rev-vdW-DF2 predicts that a parallel MoS2 bilayer whose stacking order changes from AbA BcB to AbA CaC as one layer slides over the other (anion sites in capitals, lowest plane first, at a biaxial strain of -4%) (remark: not checked against measurements) has a maximum interlayer shear stress of 488 MPa.
r2SCAN+rVV10 gives MoSSe bilayer sliding from AbA BcB to AbA CaC stacking, lower layer S-Mo-Se and upper layer Se-Mo-S from the bottom (out-of-plane pressure of 8 GPa, stacking labeled bottom to top, anions in uppercase) (remark: not checked against measurements) a maximum interlayer shear stress of 1665 MPa, a 2D elastic tensor component C11 of one layer of 132.2 N/m and a 2D elastic tensor component C12 of one layer of 31.5 N/m.
r2SCAN+rVV10 predicts that parallel bilayer GaSe sliding from the AbbA BccB to the AbbA CaaC configuration (out-of-plane pressure of 2 GPa, stacking labeled bottom to top, anions in uppercase) (remark: not checked against measurements; the shear stress is rough) has a maximum interlayer shear stress of 586 MPa.
rev-vdW-DF2 gives a bilayer of α-In2Se3-type Ga2S3 (fourfold side down) on α-In2Se3-type Ga2S3 (fourfold side up) sliding from AcBbA BcCaB to AcBbA CaAbC stacking (stacking listed bottom to top, anions in uppercase) (remark: not checked against measurements) a maximum interlayer shear stress of 298 MPa.